| Crystal | Case | Theory | Remark | Result |
|---|---|---|---|---|
| Si-Si bond cleavage in Si(OH)3-SiH2F (a cluster model of silicon) by HF in aqueous solution | with 3 extra explicit water molecules and 1 M etchant, via an associative route | ωB97M-V/C-PCM//B3LYP-D4 | this method missed its lab check; the change with temperature is unreliable | per-bond log10 TST rate (rate in s⁻¹) for 1 M etchant at T = 80 °C -1.3 |
| Si-Si bond cleavage in Si(OH)3-SiH(SiH3)2 (a cluster model of silicon) by HF in aqueous solution | with 3 extra explicit water molecules and 1 M etchant, via an associative route | r²SCAN-D4/SMD//B3LYP-D4 | this method missed its lab check; the change with temperature is unreliable | per-bond log10 TST rate (rate in s⁻¹) for 1 M etchant at T = 80 °C 2.8 |
| oxidative reaction of CH3C(O)OOH with the Ge–Ge linkage of GeH2(GeH3)–GeH3 (a molecular model of germanium) in aqueous medium | one-step oxidation pathway at c_etchant = 1 M, model with 3 additional explicit H₂O | PBE0-D3(BJ)/SMD//B3LYP-D4 | this method missed its lab check; ωB97M-V's barriers for Ge and SiGe are far above those from measured etch rates | per-bond log10 TST rate (rate in s⁻¹) for 1 M etchant at T = 25 °C -9.0 |
| wet-etch step in which aqueous OH⁻ and N(CH3)4⁺ together break the Si-O bond of the SiO2 model Si(OH)F2-OSi(OH)3 | with 3 extra water molecules treated explicitly, 1 mol L⁻¹ preassembled etchant, via an associative pathway | ωB97M-V/C-PCM//B3LYP-D4 | this method missed its lab check; the change with temperature is unreliable | per-bond log10 TST rate (rate in s⁻¹) for 1 M preassociated etchant at T = 80 °C 2.5 |
| H3O⁺-mediated Sc–N bond hydrolysis in ScF2(H2O)–NHSc(OH)2(H2O) (ScN cluster model) in aqueous solution | 3 more waters included explicitly, 1 mol dm⁻³ etchant, proceeds by hydrolysis | ωB97M-V/C-PCM//B3LYP-D4 | this method missed its lab check; the change with temperature is unreliable; the metal has fewer neighbors than in many solids, so may react far more easily than its film; the metal may hold too few waters; ωB97M-V's barriers on metals are below measured ones; forms with a further bridge, which can be much lower, were left out | per-bond log10 TST rate (rate in s⁻¹) for 1 M etchant at T = 80 °C 3.3; per-bond log10 TST rate (rate in s⁻¹) for 1 M etchant at T = 160 °C 4.8 |
| the aqueous cleavage of the Ge-O bond of Ge(GeH3)2(OH)-OGeH3 (a cluster model of germanium's native oxide) by HF | 3 further explicit waters, etchant at 1 mol/L, associative path | ωB97M-V/C-PCM//B3LYP-D4 | this method missed its lab check; the change with temperature is unreliable | per-bond log10 TST rate (rate in s⁻¹) for 1 M etchant at T = 80 °C 3.5 |
| the aqueous cleavage of the Hf-O bond of Hf(OH)3-OSi(OH)3 (a cluster model of a silicate of Hf) by H3PO4 | 3 further explicit waters, etchant at 1 mol/L, a path on which the metal first binds the new group | r²SCAN-D4/SMD//B3LYP-D4 | this method missed its lab check; the change with temperature is unreliable; the metal has fewer neighbors than in many solids, so may react far more easily than its film; the metal may hold too few waters; ωB97M-V's barriers on metals are below measured ones; forms with a further bridge, which can be much lower, were left out | per-bond log10 TST rate (rate in s⁻¹) for 1 M etchant at T = 80 °C 5.1 |
| aqueous cleavage of the Si-O bond of Si(OH)-O at a corner of the cube Si8O12, whose other corners bear H (a cluster model of SiO2) by HF with H3O⁺ | with 3 extra water molecules treated explicitly, 1 mol L⁻¹ preassembled etchant, via an associative pathway | LC-ωPBE-D3(BJ)/SMD//B3LYP-D4 | this method missed its lab check; the change with temperature is unreliable | per-bond log10 TST rate (rate in s⁻¹) for 1 M preassociated etchant at T = 80 °C -0.3 |